Formula, Space group, Functional, Mean electron effective mass [electron masses]
P2Rb2Ti, "Ibam, orthorhombic", r²SCAN, 2.25
Bi2Ga4O9, "Pbam, orthorhombic", "HSE06 with spin-orbit coupling where it matters, over all directions", 0.74
β-sodium aluminum dioxide, -, r²SCAN+rVV10, 0.44
Ag3BiCl6, "R-3, rhombohedral", "r²SCAN, over all directions", 0.70